Calculated properties

rock-salt HoTe (Fm-3m) | r2SCAN | density 8.53 g/cm³ | energy above competing phases 42 meV/atom | states at Fermi level 0.54 per eV per atom